| Crystal | Symmetry | System | Theory | Calculated band gap [eV] |
|---|---|---|---|---|
| AgTaPt2 | Pmm2 | - | HISS+SOC | 0.00 |
| TaNbPt2S6Se2 | Cm | - | rVV10 | 0.00 |
| Ir2B | Pnnm | - | DFT (r2SCAN) | 0.00 |
| AuAlSe2 | I-42d | - | DD-PBE0 | 0.91 |
| V4AlMo3 | Fmmm | - | HISS | 0.00 |
| BaSrPtZn | R3m | - | vdW-DF3-opt1 | 0.00 |
| VHfCN | I-4m2 | - | HISS | 0.00 |
| Sn2TaSe4Te2 | C2/m | -1% biaxial strain in the (001) plane | DFT (LDA) | 0.00 |